{"formula": "Rb4HClBr2", "sg": "P2/m", "xc": "r2SCAN+D4", "average volume per atom [Å3/atom]": 36.6}
{"formula": "Br6F3La2Y", "sg": "C2/m, monoclinic", "xc": "rVV10", "average volume per atom [Å3/atom]": 29.9}
{"formula": "BeSe2Zn", "sg": "R3m, rhombohedral", "case": "+3% uniaxial strain along [0001]", "xc": "MACE-MPA-0 (machine-learned potential)", "average volume per atom [Å3/atom]": 21.0}
{"formula": "MgZn3Se3Te", "sg": "P3m1", "case": "+1% biaxial strain in the (11-20) plane", "xc": "r²SCAN", "average volume per atom [Å3/atom]": 25.4}